r2SCAN run on Sn7S2Se5 (100) in #12, d_slab = 8.4 Å finished: electron affinity = 4.6 eV
rev-vdW-DF2 run on BN in Fmm2, sheet, 4 layers finished: electron affinity = 2.2 eV; vs experiment: BN (cubic, F-43m): electron affinity = -0.3 eV
r2SCAN run on ordered HgS0.5Se0.5 (11-20) in #156, d_slab = 6.4 Å finished: electron affinity = 4.5 eV
HSE06@PBE run on AlGaP2 in P3m1, (11-20) surface, 3.9 Å film finished: electron affinity = 3.5 eV